Relaxed structures from a DFT study of a Si vacancy near the interface of HfO2/SiO2 on Si(110)

They can include metastable forms and reference structures, such as a clean host or a free molecule. Learned potentials proposed many of the starting structures, and made any amorphous part.

A periodic cell (H4Hf34O130Si121, charge +1, net moment 1 μB), relaxed in r2SCAN:
289
Lattice="10.8885 0 0 0 11.549 0 -0.6497 0.8591 35.8661" pbc="T T T"
Si 2.579 2.107 0.192
Si 2.345 5.779 0.192
Si 6.606 7.79 0.22
Si 2.703 9.63 0.174
Si 1.122 7.828 0.309
Si 7.751 9.866 0.274
Si 1.013 3.845 0.45
Si 8.036 5.889 0.353
Si 6.462 0.267 0.536
Si 6.883 3.821 0.472
Si 8.211 1.819 0.768
Si 3.851 5.885 2.086
Si 5.255 3.957 2.217
Si 5.224 7.82 2.169
Si 3.82 9.742 2.232
Si 9.131 9.667 2.199
Si 3.771 2.077 2.258
Si 9.308 5.873 2.314
Si 10.648 7.85 2.26
Si 5.092 0.153 2.371
Si 10.653 3.904 2.425
Si 9.679 1.766 2.654
Si 0.779 0.413 3.956
Si 2.259 9.936 4.024
Si 2.508 6.007 4.099
Si 6.52 7.831 4.141
Si 6.548 0.152 4.22
Si 2.393 2.147 4.171
Si 6.586 3.981 4.169
Si 7.914 5.928 4.197
Si 1.087 7.911 4.175
Si 7.881 9.759 4.171
Si 7.963 2.041 4.261
Si 1.14 4.115 4.277
Si 10.587 0.207 6.047
Si 5.109 7.922 6.022
Si 3.719 9.874 5.99
Si 5.159 0.185 6.106
Si 3.803 2.106 6.077
Si 5.186 4.022 6.071
Si 3.825 5.964 6.065
Si 9.256 5.964 6.126
Si 10.627 7.883 6.112
Si 9.249 9.804 6.097
Si 9.244 2.126 6.222
Si 10.628 4.05 6.189
Si 1.116 0.191 7.93
Si 6.512 0.199 8.037
Si 2.469 2.121 8.019
Si 6.512 4.048 8.025
Si 2.484 5.954 8.039
Si 7.852 5.993 8.004
Si 1.126 7.894 8.019
Si 6.466 7.917 7.966
Si 2.471 9.823 8.001
Si 7.865 9.811 8.021
Si 7.871 2.134 8.119
Si 1.111 4.044 8.11
Si 10.594 11.731 9.796
Si 9.294 6.001 9.873
Si 5.149 7.891 9.921
Si 10.647 7.914 9.931
Si 9.249 9.817 9.933
Si 3.79 2.136 9.981
Si 9.299 2.121 10.004
Si 5.202 4.03 9.976
Si 10.619 4.075 10.039
Si 3.817 5.936 10.011
Si 3.805 9.827 9.982
Si 5.165 11.751 9.96
Si 1.026 11.736 11.692
Si 2.272 2.172 11.818
Si 6.759 4.02 11.777
Si 7.998 5.996 11.787
Si 1.144 7.869 11.843
Si 6.614 7.88 11.752
Si 6.571 11.77 11.842
Si 2.422 9.845 11.927
Si 7.945 9.827 11.912
Si 8.017 2.057 11.976
Si 2.454 5.948 11.972
Si 0.933 4.078 12.1
Si 5.276 4.095 13.503
Si 5.054 0.431 13.601
Si 3.734 2.339 13.581
Si 5.304 8.01 13.66
Si 4.003 9.915 13.714
Si -0.202 11.724 13.665
Si 3.984 6.009 13.792
Si 9.198 6.004 13.799
Si -0.157 7.793 13.765
Si 9.416 9.702 13.81
Si 9.154 1.906 14.1
Si 10.372 4.003 14.149
O 1.171 11.879 14.629
H 5.773 0.67 14.856
H 8.204 6.225 14.888
O 6.283 8.361 14.935
O 3.196 2.783 15.115
O 5.551 3.942 15.17
O 0.769 7.822 15.161
O 3.43 5.474 15.287
O 8.688 9.355 15.258
O 3.763 9.674 15.341
O 8.188 1.469 15.39
O 0.21 4.239 15.643
Si 4.032 4.026 15.831
Si 7.213 9.235 15.92
O 6.789 10.793 16.133
Si 1.209 11.558 16.204
O 0.373 10.18 16.354
Si 0.854 8.645 16.544
Si 7.581 0.583 16.629
Si 3.382 9.907 16.874
O 2.657 11.361 16.886
O 0.489 1.181 16.994
Si -0.13 4.518 17.191
O 2.34 8.692 17.19
O 7.152 8.472 17.329
O 4.003 3.914 17.424
O 9.407 5.406 17.366
O 6.515 1.433 17.531
O 8.77 11.657 17.631
O -0.13 8.053 17.655
O 1.074 5.275 17.977
O 10.43 3.192 18.052
O 4.475 9.917 18.07
Si 0.486 1.943 18.396
Si 8.646 5.762 18.724
O 7.056 5.887 18.653
O 1.946 2.32 19.013
Si 6.522 1.824 19.109
O 8.977 7.339 19.191
Hf 6.861 7.944 19.171
Si 10.47 8.029 19.224
O 7.313 3.189 19.344
Hf 3.651 3.731 19.35
Hf 9.131 11.164 19.49
O -0.095 1.022 19.637
Si 1.269 5.581 19.581
Si 4.217 9.502 19.638
O 4.787 7.932 19.675
O 5.015 2.074 19.759
O 2.857 5.605 19.827
O 7.713 9.649 19.846
O 7.278 0.642 19.973
O 0.61 7.026 19.955
O 10.378 9.467 19.966
O 9.009 4.994 20.107
O 2.724 9.804 20.136
O 0.601 4.412 20.473
O 5.033 4.78 20.516
Hf 7.014 4.559 20.747
O 5.221 10.18 20.71
O 6.714 6.722 21.023
Hf 1.628 1.474 21.074
O 3.005 2.97 21.146
Hf 4.514 6.65 21.409
O 9.043 11.309 21.544
Hf 6.92 10.768 21.574
O 3.199 12.042 21.785
Hf 10.129 4.672 21.932
Hf 4.617 2.114 21.961
O 3.118 7.981 22.038
O 0.737 11.209 22.01
O 6.42 3.072 22.085
O 9.577 7.456 22.093
Hf 2.514 10.01 22.146
Hf 10.009 9.444 22.224
O 7.79 9.205 22.542
O 8.115 5.039 22.559
O 5.709 12.035 22.642
O 9.48 2.872 22.687
O 1.046 2.167 22.844
O 3.431 5.589 22.8
Hf 7.764 7.14 22.815
O 0.55 5.565 23.007
O 0.968 8.796 22.954
O 5.63 7.405 23.109
Hf 10.167 0.881 23.259
Hf 1.814 6.998 23.46
O 3.811 2.898 23.723
Hf 7.624 2.936 23.772
O 3.848 10.054 23.75
O 9.772 10.464 23.908
O 8.295 1.006 23.979
O 6.043 4.716 24.456
Hf 4.07 4.836 24.516
Hf 4.918 8.518 24.606
Hf 5.048 11.707 24.588
Hf 1.952 2.295 24.738
O 6.359 10.149 24.666
O 8.378 6.84 24.784
O 6.115 1.912 24.861
O 3.363 7.145 24.85
O 0.245 1.123 25.037
O 3.207 0.805 25.277
O 2.132 4.283 25.262
O 0.697 6.838 25.385
Hf 8.348 10.58 25.48
O 8.034 3.561 25.662
Hf 7.21 5.487 26.016
O 5.914 7.116 26.011
Hf 9.843 7.435 26.157
O 9.878 9.348 26.151
O 3.961 5.419 26.636
O 4.541 9.266 26.58
O 8.926 12.076 26.561
O 5.328 11.828 26.659
Hf 6.574 2.352 26.799
Hf 1.805 5.687 26.777
O 1.66 2.073 26.895
O 7.431 9.835 27.14
Hf -0.045 12.079 27.103
O 4.522 2.564 27.27
O 8.645 6.177 27.34
Hf 3.321 0.833 27.421
O 6.329 4.296 27.429
Hf 4.483 7.368 27.441
O 1.804 10.868 27.363
O 0.205 4.687 27.577
O 2.474 7.551 27.569
Hf 5.743 10.228 27.904
O -0.093 7.45 28.028
Hf 1.171 9.069 28.226
Hf 4.477 4.239 28.409
O 2.53 4.604 28.473
O 7.025 1.565 28.552
O -0.334 1.767 28.557
Hf 1.123 3.083 28.689
O -0.339 10.535 28.662
Hf 9.831 5.688 28.966
O 4.973 6.121 29.028
O 5.252 8.576 28.955
O 4.367 11.491 29.042
O 2.71 1.887 29.297
O 8.363 4.57 29.709
O 8.299 11.319 29.932
Si 7.47 1.153 30.042
O 1.868 8.983 30.005
Si 9.769 10.691 30.076
O 0.288 4.316 30.166
O 4.815 3.349 30.296
Hf 4.217 1.221 30.587
Hf 5.387 7.318 30.625
O 9.553 9.223 30.624
O 9.738 6.725 30.657
O 8.456 2.199 30.768
O 7.275 7.73 30.823
O 6.131 0.932 30.922
Si 8.29 3.775 31.102
Si 8.828 7.919 31.219
O -0.16 11.497 31.151
O 4.036 8.484 31.481
Si 2.436 8.577 31.467
Si 0.163 3.955 31.748
Si 5.314 4.114 31.691
O 4.923 5.657 31.7
O 0.583 2.374 31.873
O 6.907 3.999 31.892
O 1.813 7.162 31.935
O 9.5 4.134 32.149
O 3.355 11.895 32.166
Si -0.048 0.983 32.353
O 1.897 9.698 32.522
O 1.229 4.738 32.666
O 4.584 3.114 32.773
O 8.803 8.165 32.822
O 9.481 1.105 33.178
Si 1.335 6.274 33.182
Si 2.49 11.027 33.181
O -0.161 6.629 33.643
O 1.092 12.004 33.571
Si 9.545 7.604 34.111
Si 4.54 3.066 34.401
O 2.294 6.472 34.492
Si 8.931 0.975 34.687
O 3.047 10.66 34.661
O 2.997 3.279 34.839
O 8.019 11.2 34.822
O 5.462 4.29 34.92
H 5.06 8.511 34.899
O 5.059 1.643 34.993
O 8.489 6.768 34.996
O 10.231 8.815 34.959
O 8.236 2.36 35.127
H -0.611 4.604 35.195
Si 0.942 0.862 35.431
O 10.236 12.356 35.652

A periodic cell (H4Hf34O130Si121), relaxed in r2SCAN:
289
Lattice="10.8885 0 0 0 11.549 0 -0.6497 0.8591 35.8661" pbc="T T T"
Si 2.601 2.129 0.218
Si 2.334 5.791 0.217
Si 6.631 7.817 0.235
Si 2.695 9.626 0.189
Si 1.099 7.836 0.347
Si 8.035 5.901 0.365
Si 7.82 9.862 0.365
Si 1.015 3.849 0.474
Si 6.906 3.82 0.477
Si 6.484 0.244 0.55
Si 8.225 1.81 0.781
Si 3.858 5.893 2.092
Si 5.266 3.964 2.215
Si 5.231 7.825 2.17
Si 3.827 9.748 2.238
Si 9.305 9.949 2.225
Si 3.788 2.085 2.28
Si 9.331 5.897 2.308
Si 10.571 7.931 2.261
Si 5.103 0.159 2.377
Si 10.626 3.898 2.433
Si 9.722 1.713 2.65
Si 0.77 0.441 3.924
Si 2.246 9.953 4.011
Si 2.498 6.023 4.095
Si 6.527 7.839 4.141
Si 1.071 7.926 4.141
Si 7.908 9.739 4.096
Si 6.565 0.125 4.221
Si 7.977 2.019 4.241
Si 2.398 2.156 4.184
Si 6.608 3.973 4.16
Si 7.917 5.931 4.181
Si 1.143 4.124 4.265
Si 10.585 0.205 6.024
Si 5.108 7.925 6.01
Si 3.716 9.878 5.975
Si 5.162 0.185 6.094
Si 3.816 2.113 6.073
Si 5.196 4.028 6.059
Si 3.825 5.968 6.056
Si 9.26 5.973 6.111
Si 10.627 7.897 6.093
Si 9.232 9.807 6.059
Si 9.25 2.127 6.207
Si 10.629 4.056 6.177
Si 1.113 0.191 7.91
Si 6.513 0.199 8.025
Si 2.471 2.122 8.008
Si 6.518 4.056 8.014
Si 2.483 5.954 8.029
Si 7.857 6 7.991
Si 1.125 7.895 8.003
Si 6.466 7.921 7.954
Si 2.471 9.825 7.988
Si 7.87 9.813 8.001
Si 7.872 2.136 8.103
Si 1.111 4.044 8.1
Si 10.597 11.733 9.783
Si 9.295 6.004 9.863
Si 5.15 7.892 9.912
Si 10.65 7.916 9.918
Si 9.25 9.818 9.917
Si 5.168 11.753 9.949
Si 3.79 2.136 9.972
Si 9.298 2.122 9.991
Si 5.203 4.032 9.965
Si 10.618 4.076 10.028
Si 3.816 5.938 10.001
Si 3.806 9.829 9.969
Si 6.612 7.88 11.747
Si 1.026 11.737 11.682
Si 2.276 2.172 11.814
Si 6.757 4.021 11.77
Si 7.998 5.996 11.778
Si 1.145 7.87 11.833
Si 6.571 11.77 11.833
Si 2.423 9.846 11.915
Si 7.946 9.828 11.898
Si 8.017 2.057 11.966
Si 2.455 5.948 11.964
Si 0.935 4.077 12.09
Si 5.279 4.093 13.499
Si 5.058 0.428 13.594
Si 3.736 2.337 13.578
Si 5.302 8.009 13.654
Si 3.999 9.914 13.703
Si -0.203 11.72 13.656
Si 3.983 6.006 13.785
Si 9.201 6.003 13.789
Si -0.157 7.794 13.753
Si 9.411 9.7 13.797
Si 9.154 1.904 14.088
Si 10.375 4.001 14.136
O 1.166 11.868 14.632
H 5.772 0.659 14.854
H 8.213 6.224 14.885
O 6.269 8.36 14.945
O 3.201 2.778 15.119
O 5.555 3.943 15.172
O 0.762 7.827 15.16
O 3.431 5.474 15.287
O 8.683 9.356 15.251
O 3.754 9.681 15.336
O 8.193 1.468 15.391
O 0.206 4.234 15.643
Si 4.035 4.026 15.825
Si 7.212 9.234 15.913
O 6.79 10.79 16.144
Si 1.203 11.555 16.205
O 0.365 10.18 16.373
Si 0.85 8.644 16.541
Si 7.583 0.584 16.624
Si 3.377 9.906 16.868
O 2.649 11.358 16.896
O 0.488 1.182 16.996
Si -0.134 4.514 17.186
O 2.337 8.69 17.189
O 7.156 8.471 17.329
O 4.005 3.916 17.423
O 9.404 5.403 17.369
O 6.518 1.434 17.532
O 8.769 11.661 17.637
O -0.127 8.045 17.657
O 1.069 5.27 17.979
O 10.427 3.192 18.056
O 4.471 9.913 18.068
Si 0.485 1.943 18.395
Si 8.645 5.761 18.726
O 7.054 5.885 18.658
O 1.945 2.321 19.015
Si 6.523 1.823 19.109
O 8.975 7.338 19.194
Hf 6.86 7.945 19.165
Si 10.471 8.026 19.224
O 7.314 3.188 19.349
Hf 3.651 3.729 19.344
Hf 9.132 11.162 19.488
O -0.095 1.022 19.64
Si 1.265 5.575 19.581
Si 4.214 9.501 19.634
O 4.786 7.931 19.676
O 5.015 2.073 19.76
O 2.853 5.6 19.828
O 7.712 9.649 19.848
O 7.278 0.642 19.976
O 0.605 7.019 19.96
O 10.378 9.463 19.968
O 9.008 4.996 20.111
O 2.723 9.802 20.138
O 0.598 4.407 20.477
O 5.032 4.781 20.515
Hf 7.011 4.56 20.748
O 5.219 10.181 20.706
O 6.711 6.721 21.027
Hf 1.627 1.476 21.076
O 3.005 2.969 21.146
Hf 4.513 6.65 21.411
O 9.042 11.308 21.545
Hf 6.918 10.768 21.573
O 3.197 12.041 21.785
Hf 10.127 4.673 21.933
Hf 4.615 2.113 21.964
O 3.116 7.98 22.038
O 0.736 11.208 22.013
O 6.417 3.072 22.087
O 9.574 7.456 22.1
Hf 2.513 10.009 22.147
Hf 10.006 9.444 22.227
O 7.788 9.205 22.545
O 8.111 5.038 22.561
O 5.706 12.032 22.644
O 9.48 2.875 22.691
O 1.046 2.166 22.847
O 3.432 5.588 22.803
Hf 7.76 7.139 22.819
O 0.551 5.564 23.007
O 0.967 8.795 22.956
O 5.628 7.408 23.113
Hf 10.166 0.881 23.263
Hf 1.813 6.997 23.462
O 3.81 2.898 23.725
Hf 7.621 2.938 23.775
O 3.845 10.052 23.753
O 9.771 10.466 23.911
O 8.294 1.01 23.977
O 6.039 4.714 24.462
Hf 4.067 4.837 24.523
Hf 4.917 8.518 24.615
Hf 5.045 11.706 24.593
Hf 1.952 2.294 24.745
O 6.357 10.147 24.67
O 8.375 6.829 24.785
O 3.364 7.145 24.849
O 6.112 1.909 24.861
O 0.245 1.124 25.039
O 3.204 0.805 25.28
O 2.131 4.282 25.267
O 0.7 6.832 25.383
Hf 8.344 10.574 25.488
O 8.03 3.56 25.666
Hf 7.206 5.485 26.026
O 5.913 7.115 26.016
O 9.861 9.331 26.144
Hf 9.844 7.42 26.159
O 3.958 5.419 26.641
O 4.541 9.265 26.587
O 8.932 12.07 26.559
O 5.324 11.828 26.663
Hf 6.563 2.351 26.802
Hf 1.804 5.686 26.787
O 1.658 2.072 26.902
O 7.425 9.843 27.147
Hf -0.042 12.082 27.11
O 4.516 2.568 27.269
O 8.644 6.171 27.343
Hf 3.319 0.833 27.432
O 6.324 4.295 27.436
O 1.805 10.867 27.366
Hf 4.484 7.366 27.451
O 0.207 4.684 27.582
O 2.476 7.55 27.57
Hf 5.738 10.229 27.919
O -0.089 7.444 28.023
Hf 1.168 9.067 28.236
Hf 4.475 4.234 28.425
O 7.019 1.566 28.55
O 2.53 4.602 28.48
O -0.339 1.772 28.557
Hf 1.121 3.082 28.706
O -0.338 10.538 28.658
Hf 9.83 5.682 28.98
O 4.969 6.118 29.034
O 5.258 8.571 28.96
O 4.362 11.49 29.046
O 2.709 1.885 29.301
O 8.36 4.566 29.709
O 8.295 11.32 29.918
Si 7.466 1.151 30.041
O 1.863 8.97 30.009
Si 9.765 10.691 30.076
O 0.285 4.319 30.172
O 4.809 3.345 30.306
Hf 4.213 1.218 30.607
Hf 5.383 7.308 30.643
O 9.536 9.214 30.593
O 9.733 6.727 30.655
O 8.448 2.2 30.764
O 7.27 7.717 30.835
O 6.127 0.923 30.917
Si 8.285 3.773 31.107
Si 8.825 7.921 31.227
O -0.17 11.492 31.151
O 4.029 8.478 31.476
Si 2.428 8.567 31.478
Si 5.307 4.105 31.71
O 4.912 5.648 31.706
Si 0.16 3.949 31.759
O 0.568 2.366 31.858
O 6.903 4.002 31.89
O 1.81 7.15 31.94
O 9.495 4.134 32.148
O 3.358 11.874 32.163
Si -0.051 0.972 32.366
O 1.89 9.695 32.517
O 1.229 4.732 32.668
O 4.588 3.095 32.783
O 8.814 8.187 32.819
O 9.473 1.092 33.178
Si 1.321 6.271 33.197
Si 2.48 11.021 33.191
O -0.187 6.616 33.616
O 1.098 12.004 33.556
Si 9.543 7.609 34.117
Si 4.56 3.051 34.423
O 2.27 6.487 34.501
Si 8.932 0.973 34.701
O 3.035 10.651 34.663
O 3.02 3.287 34.856
O 5.495 4.275 34.915
H 5.077 8.526 34.917
O 10.253 8.809 34.948
O 8.043 11.19 34.856
O 5.072 1.624 35
O 8.475 6.78 34.986
O 8.225 2.359 35.121
H -0.586 4.603 35.199
Si 0.963 0.885 35.468
O -0.629 0.865 35.641

A periodic cell (H4Hf34O130Si121, charge +2), relaxed in r2SCAN:
289
Lattice="10.8885 0 0 0 11.549 0 -0.6497 0.8591 35.8661" pbc="T T T"
Si 2.504 2.025 0.168
Si 2.353 5.77 0.17
Si 6.642 7.812 0.182
Si 2.557 9.709 0.175
Si 8.012 5.867 0.305
Si 1.107 7.811 0.289
Si 7.842 9.887 0.286
Si 1.023 3.84 0.424
Si 6.836 3.804 0.422
Si 6.505 0.278 0.459
Si 8.224 1.85 0.711
Si 3.863 5.881 2.06
Si 5.213 7.847 2.106
Si 3.767 2.049 2.212
Si 5.247 3.941 2.203
Si 3.792 9.767 2.19
Si 5.126 0.143 2.311
Si 9.268 5.872 2.295
Si 10.697 7.817 2.285
Si 8.995 9.435 2.302
Si 10.681 3.953 2.406
Si 9.55 1.905 2.631
O 10.679 0.65 2.844
Si 0.917 0.331 4.085
Si 2.538 5.98 4.095
Si 6.511 7.825 4.098
Si 2.329 9.893 4.066
Si 6.529 0.167 4.21
Si 2.449 2.128 4.171
Si 6.559 3.984 4.175
Si 7.908 5.925 4.197
Si 1.125 7.881 4.21
Si 7.93 2.061 4.315
Si 1.161 4.088 4.273
Si 7.875 9.785 4.279
Si 5.143 7.927 6.04
Si 3.756 9.857 6.029
Si 5.175 0.183 6.122
Si 10.613 0.188 6.103
Si 3.827 2.108 6.094
Si 5.199 4.028 6.098
Si 9.264 5.95 6.126
Si 3.849 5.965 6.069
Si 10.651 7.857 6.135
Si 9.268 2.115 6.239
Si 10.649 4.041 6.187
Si 9.287 9.782 6.165
Si 6.538 0.195 8.048
Si 2.489 2.119 8.034
Si 6.538 4.042 8.042
Si 7.88 5.982 8.019
Si 1.145 7.885 8.045
Si 6.496 7.902 7.982
Si 2.492 9.811 8.03
Si 1.144 11.733 7.972
Si 7.9 2.128 8.139
Si 1.131 4.043 8.114
Si 2.508 5.954 8.053
Si 7.883 9.802 8.065
Si 10.615 11.723 9.827
Si 9.32 5.995 9.888
Si 5.167 7.882 9.931
Si 3.811 2.133 9.994
Si 9.325 2.118 10.024
Si 5.225 4.024 9.992
Si 3.837 5.929 10.024
Si 10.668 7.907 9.957
Si 3.827 9.821 10.004
Si 9.271 9.811 9.968
Si 5.186 11.746 9.969
Si 10.646 4.072 10.053
Si 1.047 11.73 11.717
Si 2.288 2.167 11.826
Si 6.781 4.017 11.791
Si 8.02 5.992 11.8
Si 6.633 7.875 11.758
Si 1.167 7.866 11.864
Si 7.963 9.822 11.939
Si 6.592 11.769 11.851
Si 8.04 2.054 11.993
Si 2.473 5.941 11.985
Si 2.446 9.841 11.951
Si 0.952 4.075 12.117
Si 5.297 4.092 13.515
Si 5.076 0.436 13.609
Si 3.748 2.342 13.588
Si 5.326 8.007 13.669
Si 4.03 9.917 13.738
Si -0.184 11.725 13.687
Si 4.001 6.01 13.803
Si 9.215 6.003 13.812
Si -0.136 7.787 13.788
Si 9.438 9.7 13.838
Si 9.168 1.905 14.121
Si 10.386 4.001 14.167
O 1.192 11.885 14.637
H 5.799 0.701 14.856
H 8.212 6.221 14.893
O 6.322 8.352 14.925
O 3.208 2.786 15.114
O 5.564 3.941 15.177
O 0.792 7.812 15.175
O 3.445 5.472 15.288
O 8.713 9.347 15.28
O 8.194 1.472 15.397
O 3.805 9.672 15.359
O 0.226 4.243 15.651
Si 4.044 4.024 15.844
Si 7.229 9.233 15.931
O 6.8 10.793 16.111
Si 1.226 11.558 16.215
O 0.397 10.175 16.345
Si 7.585 0.578 16.637
Si 0.875 8.642 16.558
Si 3.404 9.911 16.891
O 2.678 11.363 16.886
O 0.495 1.176 16.997
Si -0.127 4.52 17.201
O 2.364 8.693 17.195
O 7.149 8.475 17.335
O 4.009 3.911 17.429
O 9.409 5.407 17.361
O 6.513 1.424 17.532
O 8.774 11.647 17.63
O -0.112 8.056 17.664
O 10.428 3.187 18.046
O 1.076 5.277 17.984
O 4.494 9.928 18.086
Si 0.485 1.941 18.4
O 7.055 5.89 18.646
Si 8.645 5.764 18.721
O 1.944 2.319 19.013
Si 6.517 1.821 19.112
O 8.978 7.341 19.185
Hf 6.857 7.942 19.183
Si 10.471 8.029 19.232
O 7.309 3.187 19.34
Hf 3.649 3.732 19.361
Hf 9.126 11.16 19.498
O -0.1 1.02 19.636
Si 1.268 5.581 19.591
O 4.783 7.931 19.674
Si 4.219 9.503 19.651
O 5.01 2.072 19.759
O 2.856 5.607 19.834
O 7.71 9.647 19.855
O 7.272 0.637 19.973
O 0.608 7.025 19.965
O 10.377 9.468 19.969
O 9.008 4.994 20.102
O 2.724 9.809 20.134
O 0.598 4.408 20.475
O 5.032 4.78 20.517
Hf 7.013 4.557 20.744
O 5.219 10.17 20.73
O 6.713 6.723 21.018
Hf 1.624 1.473 21.076
O 3.001 2.972 21.148
Hf 4.507 6.651 21.412
O 9.039 11.311 21.545
Hf 6.918 10.77 21.588
O 3.195 12.044 21.786
Hf 10.124 4.671 21.933
Hf 4.613 2.114 21.965
O 3.113 7.983 22.037
O 0.733 11.212 22.009
O 6.417 3.07 22.08
O 9.572 7.458 22.09
Hf 2.509 10.012 22.146
Hf 10.006 9.444 22.229
O 8.109 5.039 22.555
O 7.789 9.207 22.553
O 5.701 12.037 22.645
O 9.473 2.873 22.688
O 1.039 2.169 22.843
O 3.423 5.589 22.799
Hf 7.76 7.14 22.813
O 0.543 5.566 23.008
O 0.964 8.799 22.955
O 5.624 7.406 23.104
Hf 10.16 0.883 23.257
Hf 1.806 7 23.46
O 3.803 2.897 23.724
Hf 7.616 2.934 23.769
O 3.837 10.057 23.751
O 9.771 10.47 23.909
O 8.284 1.002 23.97
O 6.033 4.717 24.45
Hf 4.061 4.836 24.513
Hf 4.91 8.519 24.601
Hf 5.034 11.708 24.588
Hf 1.943 2.299 24.735
O 6.348 10.151 24.663
O 8.371 6.835 24.78
O 3.355 7.148 24.85
O 6.105 1.911 24.859
O 0.234 1.13 25.037
O 3.192 0.805 25.279
O 2.121 4.286 25.261
O 0.688 6.843 25.383
Hf 8.334 10.583 25.471
O 8.024 3.561 25.66
Hf 7.198 5.488 26.008
O 5.904 7.118 26.007
O 9.858 9.345 26.138
Hf 9.83 7.435 26.152
O 3.947 5.424 26.632
O 4.53 9.268 26.577
O 8.909 12.079 26.556
O 5.315 11.831 26.66
Hf 6.565 2.356 26.794
Hf 1.79 5.69 26.773
O 1.648 2.076 26.895
O 7.42 9.839 27.137
Hf -0.062 12.081 27.094
O 4.507 2.566 27.262
O 8.627 6.182 27.338
Hf 3.309 0.835 27.418
O 6.315 4.3 27.422
Hf 4.471 7.371 27.433
O 1.789 10.871 27.367
O 0.186 4.69 27.57
O 2.462 7.555 27.572
Hf 5.734 10.231 27.899
O -0.107 7.453 28.028
Hf 1.164 9.071 28.224
Hf 4.462 4.242 28.392
O 2.513 4.606 28.468
O 7.006 1.584 28.556
O -0.346 1.763 28.555
O -0.375 10.517 28.63
Hf 1.107 3.084 28.678
Hf 9.814 5.694 28.954
O 4.956 6.123 29.024
O 5.239 8.579 28.953
O 4.356 11.496 29.045
O 2.694 1.892 29.3
O 8.341 4.582 29.716
O 8.265 11.32 29.918
Si 7.45 1.162 30.04
O 1.852 9.011 30.014
Si 9.734 10.684 30.038
O 0.269 4.335 30.152
O 4.81 3.352 30.279
Hf 4.201 1.227 30.582
Hf 5.371 7.321 30.613
O 9.524 9.23 30.624
O 9.73 6.727 30.658
O 8.449 2.201 30.769
O 7.258 7.725 30.827
O 6.116 0.947 30.93
Si 8.271 3.778 31.102
O -0.181 11.5 31.095
Si 8.812 7.917 31.207
O 4.028 8.49 31.484
Si 2.43 8.595 31.465
Si 0.143 3.969 31.727
Si 5.299 4.116 31.671
O 4.911 5.658 31.7
O 0.557 2.386 31.833
O 6.889 3.985 31.905
O 1.804 7.176 31.928
O 9.485 4.141 32.15
O 3.341 11.913 32.184
Si -0.088 0.994 32.282
O 1.902 9.7 32.549
O 4.541 3.112 32.742
O 1.219 4.737 32.653
O 8.792 8.158 32.818
O 9.45 1.083 33.144
Si 1.337 6.273 33.162
Si 2.449 11.059 33.183
O 1.036 12.018 33.52
O -0.152 6.628 33.653
Si 9.53 7.577 34.093
Si 4.479 3.019 34.357
O 2.301 6.462 34.478
Si 9.23 0.982 34.746
O 2.933 10.744 34.708
O 2.924 3.112 34.8
H 5.138 8.63 34.825
O 5.092 1.615 34.922
O 5.331 4.278 34.924
O 8.477 6.718 34.969
O 10.18 8.78 34.985
O 8.351 11.198 35.052
O 8.519 2.344 35.247
H -0.618 4.625 35.187
Si 0.643 0.876 35.325
